Simulation summary

Calculations on Sr2AuAsO6 [C2/m, no. 12] with DFT (PBEsol) yield a formation energy of -1.83 eV/atom. With DFT (PBEsol), we obtain for Fe4CoMn4 [I4/mmm, no. 139] a formation energy of 0.03 eV/atom. Calculations on CrFe5Tl2 [I4/mmm, no. 139] with DFT (PBEsol) yield a formation energy of 0.40 eV/atom. With TASK, we obtain for As4Te3 [R-3m, no. 166] (lattice fixed to that of As4Se3) a density of states within about 0.2 eV of the Fermi level of 0.169 states/eV per atom. Calculations on C2HgN2O2 [Cmce, no. 64] (at 4.5 gigapascals) with HSE06+D3 yield a longest distance from Hg to its first shell of neighbours of 2.022 Å and a change in volume of -17.91 %. With DFT (PBEsol), we obtain for CrGaF6 [R-3] an electron effective mass of 2.26 m_e. Calculations on InTlBr6 [R-3] with DFT (PBEsol) yield a volume of 29.8 Å³/atom. Calculations on C5H6N2O5 [P-1] with r2SCAN+D3(BJ) yield a longest distance from C to its first shell of neighbours of 1.498 Å. With r2SCAN meta-GGA, we obtain for ZrGe [F-43m] a density of 4.746 g/cm³, a mean distance to the nearest neighbour of 2.650 Å, a lattice constant a of 6.121 Å and a shortest distance from Zr to another atom of 2.650 Å. Calculations on MoCo2 [I41/amd, no. 141] with DFT (PBEsol) yield a volume of 11.6 Å³/atom. Calculations on ordered HgGe0.5Si0.5As2 [P1, no. 1] with PET-OMat-S (machine-learned potential) yield a volume of 26.2 Å³/atom. With WC, we obtain for PtAg3 [Pm-3m, no. 221] (remark: doubtful: the k-mesh, or the interpolation on it, may be too coarse) a density of states within about 0.2 eV of the Fermi level of 0.293 states/eV per atom and a mean Fermi velocity of 8.276 10⁵ m/s. Calculations on ordered In0.5Al0.5Se0.25S0.75 [Cm, no. 8] (ordered, space group Cm, 40% unlike pairs) with DFT (PBEsol) yield a density of states within about 0.4 eV of the Fermi level of 0.075 states/eV per atom. With PBEsol+DMFT, we obtain for BaSr2RhO5 [Immm, no. 71] a computed band gap of 0.00 eV. With rev-vdW-DF2, we obtain for Sb5Te2 [I4/mmm, no. 139] a computed band gap of 0.00 eV. Calculations on Mn5In2Al [I4/mmm] with DFT (PBEsol) yield a density of states within about 0.2 eV of the Fermi level of 0.810 states/eV per atom, a spin polarisation near the Fermi level of -5.77 %, a largest spin moment on one atom of 2.297 μB, a magnetocrystalline anisotropy (positive for an easy axis) of 0.100 meV/atom, a magnetocrystalline anisotropy per volume (positive for an easy axis) of 1.159 MJ/m³ and an orbital moment of the most magnetic element of 0.025 μB.